Calculated properties

Cs2LiInI6 in P4/mmm was studied in MACE-MPA-0 (machine-learned potential) (remark: doubtful: it relaxed to a cell whose proportions differ from the given one's by over 8%), where its frequency of the lowest Γ-point optical mode (negative values denote imaginary frequencies) equals -29.79 cm-1.